When GaZnAu2Hg [P3m1] is calculated with DFT-r2SCAN, the volume is 19.6 Å³ per atom.